unsupported (101) nanosheet comprising 6 cationic layers of t-Hf0.5Zr0.5O2 (P42/nmc), indexed on a 3.6 × 3.6 × 5.2 Å cell, Hf and Zr in alternate planes, bare, doped with 2 Lu for Hf and 1 O vacancy per 45 Å² cell, dopants in the second cation layer by r2SCAN on r2SCAN+rVV10 geometries (remark: the same calculation in r2SCAN+rVV10 missed its lab check; the doped film is only metastable with the dopants in the middle; includes a rearrangement of a face with the dopants in the middle) → Lu segregation energy relative to the film centre, negative when favourable -0.505 eV per Lu
unsupported ultrathin film of rutile-phase TiO2 (P42/mnm) consisting of 6 cation planes parallel to (110), 2×1 cell, bare, doped with 2 Lu for Ti and 1 O vacancy per 38 Å² cell, dopants in the outermost cation layer by r2SCAN on r2SCAN+rVV10 geometries (remark: the same calculation in r2SCAN+rVV10 missed its lab check) → Lu segregation energy relative to the film centre, negative when favourable -0.627 eV per Lu